DFT results

When Sc4Nb4Sn3Ge (I4mm) is calculated with r²SCAN (remark: doubtful: the cell and its end members may not have kept one structure), the ΔH_mix relative to ScNbGe (P4/nmm) and ScNbSn (P4/nmm) is 14.96 meV per atom.
When Sc2Nb2SnGe (Imma) is calculated with TM (remark: doubtful: the cell and its end members may not have kept one structure), the ΔH_mix relative to ScNbGe (P4/nmm) and ScNbSn (P4/nmm) is 26.61 meV per atom.